First-principles data

Task: estimate the r2SCAN result for GaN: GaN with 1 C and 1 Mg added, and 2 Ga and 1 N removed, in charge state −2, structure 4b38c0.
Answer: energy from the start -0.79 eV

Q: What does our DFT code (PBEsol) give for MoS2: monolayer MoS2 with 3 O and 1 Si added, structure 87abb1?
A: The energy from the start is -0.33 eV.

Task: estimate the r²SCAN+rVV10 result for TlInF6 (space group R-3).
Answer: magnetic moment 0.0 μB per atom

Q: What does r2SCAN give for AcGaGe (space group I41md)?
A: The formation energy is -0.8 eV per atom.

Task: estimate the r2SCAN result for calcium hexafluoroplatinate (CaPtF6) (space group R-3).
Answer: calculated band gap 3.2 eV

Q: What does r²SCAN+rVV10 give for barium imide (BaNH) (space group Ibam)?
A: The magnetic moment is 0.0 μB per atom.

Task: estimate the HSE06 result for rubidium germanium bromide (RbGeBr3) (space group Pc).
Answer: calculated band gap 2.5 eV
Experimentally, RbGeBr3 (perovskite) has a band gap of 2.74 eV.

Task: estimate the VASP (PBE) result for the (001) surface of Bi-containing Si at +1.5% strain and a relative Br chemical potential of −0.45 eV.
Answer: surface energy 0.730 J/m², clearing potential -0.963 eV, mean surface stress -0.0502 N/m, distance to a phase boundary 0.47 eV and segregation energy -2.01 eV

Q: What does r2SCAN give for Y3Pd (space group Pnma)?
A: The magnetic moment is 0.2 μB per atom.

Q: What does r2SCAN give for Ba2InO3F (space group P4/nmm)?
A: The elongation of the equilibrium shape is 1, the flatness of the equilibrium shape is 2.01, the share of the equilibrium shape on its main form of face is 48 %, the mean surface energy of the equilibrium shape is 0.57 J/m², the formation energy of a 5 nm particle is -2.722 eV per atom and the sphericity of the equilibrium shape is 0.82.

Q: What does PBE give for ThSi (space group Cmcm)?
A: The density is 8.87 g/cm³, the energy above competing phases is 14 meV/atom, the cohesive energy is 6.10 eV/atom and the states at Fermi level is 0.68 per eV per atom.
Experiment gives ThSi (Pnma) a density of 9.03 g/cm³.

Task: estimate the r2SCAN result for CuKrAt (space group P4/nmm).
Answer: electronic permittivity by r2SCAN 3.80

Q: What does r2SCAN give for a Ba2PtGe3(30-31) slab (space group P6/mmm)?
A: The work function is 2.9 eV.

Q: What does r2SCAN give for Tl3SeBr (space group Cmc21)?
A: The volume is 36 Å³ per atom.

Task: estimate the r2SCAN result for ScCoNi (space group R3m).
Answer: volume 14 Å³ per atom

Q: What does our DFT code and PySCF (periodic CASCI) give for K2SiF6:Mn⁴⁺ at 2 GPa?
A: The ²E level is 1.822 eV, the Stokes shift of ⁴T2 is 0.418 eV and the emission energy is 1.822 eV.

Task: estimate the r2SCAN result for AcPdP (space group Immm).
Answer: magnetic moment 0.0 μB per atom

Q: What does r²SCAN+rVV10 give for Na4SnO3 (space group Cc)?
A: The formation energy is -1.6 eV per atom.

Q: What does PBE give for ScAg2Al (space group Fm-3m)?
A: The magnetic moment is 0.0 μB per atom.

Task: estimate the GW (G₀W₀@r²SCAN) result for potassium orthosilicate (K4SiO4) (space group C2/c) (start: r²SCAN).
Answer: calculated band gap 5.9 eV

Task: estimate the r²SCAN+rVV10 result for perovskite cesium calcium fluoride.
Answer: density 4.22 g/cm³, energy above competing phases -12 meV/atom and cohesive energy 4.92 eV/atom

Q: What does r²SCAN+rVV10 give for KSrSb (space group P63/mmc)?
A: The density is 3.97 g/cm³, the energy above competing phases is -46 meV/atom and the cohesive energy is 2.88 eV/atom.

Q: What does r2SCAN give for CaRu3C (space group Pm-3m)?
A: The volume is 14 Å³ per atom.

Q: What does r2SCAN give for Gd2Ni2In (space group Cmmm)?
A: The largest atomic moment is 7.09 μB, the magnetisation is 0.00 T, the size of the spin polarisation at Fermi level is 0.0 % and the lead of parallel spins over the best other order is -6 meV per magnetic atom.

Q: What does r²SCAN+rVV10 give for K3TlI4 (space group Pm-3m)?
A: The formation energy is -1.4 eV per atom.

Q: What does r²SCAN+rVV10 give for K2PdH6 (space group Fm-3m)?
A: The magnetic moment is 0.0 μB per atom.

Task: estimate the r2SCAN result for Na5LuMo4O16 (space group I41/a).
Answer: density 4.27 g/cm³, energy above competing phases -5 meV/atom and cohesive energy 5.40 eV/atom

Q: What does r2SCAN give for a Mg5Pd4Pt2Hg(001) slab (space group P4mm) (alternative termination)?
A: The surface energy is 1.2 J/m².

Task: estimate the r²SCAN+rVV10 result for cubic potassium antimonide.
Answer: magnetic moment 0.0 μB per atom

Q: What does r²SCAN+rVV10 give for a BaAcTl2(331) slab (space group Fm-3m)?
A: The surface energy is 0.7 J/m².

Task: estimate the NEVPT2 result for wadsleyite (magnesium orthosilicate) (space group Imma).
Answer: energy of Ni²⁺'s ³T2 band 1.16 eV, energy of Ni²⁺'s ³T1(F) band 1.95 eV and energy of Ni²⁺'s ³T1(P) band 3.54 eV

Q: What does PBE give for a NbRh3(110) slab (space group Pm-3m)?
A: The surface energy is 2.5 J/m².